DFT results

Within r2SCAN-D4/SMD//B3LYP-D4 with no outer waters and a literature proton hydration energy, the deprotonation of [In(C2H4NO2)(H2O)4]²⁺ in water to give [In(C2H4NO2)(OH)(H2O)3]⁺ and H⁺ (ligand, in any protonation state: glycinate) (remark: the same calculation in ωB97M-V/SMD missed its lab check; the method's mean absolute error on like measurements is 4.0 log units) is found to have a −log₁₀ Ka (T = 25 °C) of 1.1.
the aqueous equilibrium [VOF4(H2O)]⁻ ⇌ [VOF4(OH)]²⁻ + H⁺ was studied in PBE0-D3(BJ)/SMD//B3LYP-D4 with no outer waters and a literature proton hydration energy (remark: the same calculation in ωB97M-V/SMD missed its lab check; the method's mean absolute error on like measurements is 4.1 log units), where its −log₁₀ Ka (T = 25 °C) equals 14.9.